Calculated properties

[HISS] NbMo3Se6Te2 [P3m1], neutral Te vacancy (site 2 of 2), 36-atom cell: N(E) within ~0.4 eV of E_F = 0.216 states/eV per atom